## TaCrMoC$_3$ (space group #156), ε$_{biax}$ = -2% in the (0001) plane
PBE results
strain normal to the (0001) plane: 1.840 %

## SnSi$_5$Ge$_6$ (space group #156), ε$_{biax}$ = +3% in the (0001) plane
PBEsol results
strain normal to the (0001) plane: -0.921 %

## InAl$_4$N$_5$ (space group #166), ε$_{biax}$ = -0.75% in the (0001) plane
PBEsol results
strain normal to the (0001) plane: 0.198 %

## Ga2TeSe (space group P-3m1), +2.4% biaxial strain in the (0001) plane
PBE+D3(BJ) results
strain normal to the (0001) plane: -1.647 %